First-principles data

gaseous GaHEt, name: ethylhydridogallium by ωB97M-V without VV10//ωB97X-D3(BJ) → net dipole moment 0.81 D
gaseous SiMe(NH2)3, name: triamino(methyl)silane by ωB97M-V without VV10//ωB97X-D3(BJ) → net dipole moment 0.75 D